According to ωB97M-V/SMD//B3LYP-D4 with no outer waters, [Zr(C₂H₄NO₂)(C₂H₅NO₂)(OH)(H₂O)₃]2+ in water (pentagonal bipyramidal, singlet, ligand bound by 1 amine N and 2 carboxyl O, protonated at amine N; ligand, in any protonation state: glycinate) has a q_IAO(Zr) of 1.76 e, a total IAO charge on coordinated C₂H₄NO₂ of -0.36 e, a total IAO charge on coordinated C₂H₅NO₂ of 0.39 e, an average net charge per water ligand from IAO population analysis of 0.18 e, an intrinsic atomic orbital (IAO) charge of the hydroxo ligand of -0.33 e and an IAO charge on the most positive H of 0.447 e.